Calculated properties

Formula & Space group & System & Functional & Result \\
\hline
CaBi2O4 & C2/m & (100) surface & r²SCAN+rVV10 & semilocal electron affinity 1.67 eV; semilocal ionisation energy 4.70 eV \\
CdHgMg2Se4 & I-42m & - & r²SCAN+rVV10, without spin-orbit coupling, at 300 K & density-of-states mass of the electrons 0.15 mₑ; density-of-states mass of the holes 1.77 mₑ \\